Simulation summary

DD-PBE0 on HSE06 geometries gives a complex of a Sr-for-Hf substitution and a W-for-Hf substitution in baddeleyite-type HfO2 (charge -2, spin 1, about C1 symmetry, nucleus: O with 2 Hf at 2.04 to 2.09 Å and 1 W at 2.08 Å, 2.08 Å from the atom with the most spin) an a_iso(¹⁷O) of 2.56 MHz, an anisotropic ¹⁷O hyperfine coupling constant b (A∥ = a + 2b) of -2.46 MHz, a quadrupolar coupling constant χ of oxygen-17 of -2.96 MHz and a net spin within the atom's Voronoi cell of 0.077 electrons.